DFT results

C$_{18}$H$_{18}$O$_{5}$ [No. 5] was studied in r²SCAN+rVV10, where its average Bader volume of C equals 9.4 Å³, its average Bader volume of H equals 6.3 Å³ and its average Bader volume of O equals 15.3 Å³.
La5Co2In [Immm] was studied in r²SCAN, where its L* (CIELAB colour) equals 81, its colour parameter a* equals 0.00, its colour coordinate b* equals 1 and its chroma C* equals 1.
Within r²SCAN+rVV10, Ca$_{3}$GeAs$_{4}$ [No. 62] is found to have a volume per atom of 24.4 A^3/atom.
C11H14BCoF4 [Cc] was studied in HSE, where its calculated band-gap energy equals 4.07 eV.
Within r²SCAN, Tb2Ru3Ge5 [Ibam] is found to have an incompressibility of 148 GPa.
Within r²SCAN, IrSn4 [Ccce] is found to have an interband contribution to ε$_{2}$ at 3 eV of 21 and an interband contribution to ε$_{2}$ at 5 eV of 8.6.
Ba3Mg7In4 [C2/m] was studied in r²SCAN, where its Mg–In nearest-neighbor distance equals 2.96 Å, its Ba–Mg nearest-neighbor distance equals 3.58 Å and its Ba–In nearest-neighbor distance equals 3.59 Å.
Sr2Au2Al3 [C2/m] was studied in r²SCAN, where its avg. Bader charge (Sr) equals 1.31 e, its avg. Bader charge (Au) equals -2.66 e and its avg. Bader charge (Al) equals 0.90 e.